* a-AlOF, reaction AlI* + F* + HI(g) → AlI2* + HF(g) at a top Al atom (originally bonded to 4 F and 2 O), after surface restructuring, in a cell of 1.39 nm²: RPBE//r2SCAN+rVV10 (remark: not checked against measurements; a state may be metastable; one site of one small amorphous model) reaction energy of the ligand's uptake 0.99 eV